Simulation summary

Calculations on an In atom (with a share of the trapped electrons; neighbours O at 2.17, 2.20, 2.22 and 2.25 Å; nearest metal In at 2.84 Å; 2.03 Å from the defect) at an O vacancy (charge 0; the missing O was bonded to 2 In, 1 Ga and 1 Zn; nearest metals In at 2.0 Å, In at 2.1 Å, Ga at 2.4 Å, Zn at 2.4 Å and In at 3.2 Å) in a-InGaZnO4 with r²SCAN ΔSCF (remark: not checked against measurements; a learned potential made the glass) yield an In 3d BE shift vs. mean In BE of the defect-free film of -0.28 eV.

Calculations on an In atom (neighbours O at 2.03, 2.10, 2.19 and 2.31 Å; H at 1.85 Å; nearest metal Ga at 3.16 Å; 1.85 Å from the defect) at an O vacancy holding one H (charge +1; as H on metal; the missing O was bonded to 4 In; nearest metals In at 2.0 Å, In at 2.3 Å, In at 2.6 Å, In at 2.7 Å and Ga at 3.4 Å) in amorphous In-Ga-Zn oxide (In:Ga:Zn = 10:1:1) with r²SCAN ΔSCF (remark: not checked against measurements; a learned potential made the glass; without the cell's charged background, about 0.2 eV higher per unit of positive charge) yield an In 3d BE shift vs. mean In BE of the defect-free film of 0.22 eV.

Calculations on an In atom (neighbours O at 2.07, 2.19, 2.25, 2.26 and 2.59 Å; H at 1.84 Å; nearest metal In at 3.23 Å; 1.84 Å from the defect) at an O vacancy holding two H (charge 0; as two H on metals; the missing O was bonded to 4 In; nearest metals In at 2.0 Å, In at 2.1 Å, In at 2.9 Å, In at 3.2 Å and In at 3.6 Å) in a-In2O3 with HSE06 ΔSCF on r²SCAN geometries (remark: not checked against measurements; a learned potential made the glass; the structure isn't a minimum in HSE06) yield an In 3d BE shift vs. mean In BE of the defect-free film of 0.35 eV.

With HSE06 ΔSCF on r²SCAN geometries, we obtain for an In atom (neighbours O at 2.11, 2.12, 2.17, 2.34 and 2.39 Å; H at 1.89 Å; nearest metal Zn at 2.94 Å; 1.89 Å from the defect) at interstitial H (charge -1; as H on metal; nearest metals In at 1.9 Å, In at 2.0 Å, In at 2.2 Å, Zn at 2.9 Å and Ga at 3.2 Å) in amorphous In-Ga-Zn oxide (In:Ga:Zn = 2:2:1) (remark: not checked against measurements; a learned potential made the glass; usually not the lowest form at this charge; without the cell's charged background, about 0.2 eV higher per unit of positive charge) an In 3d BE shift vs. mean In BE of the defect-free film of -0.14 eV.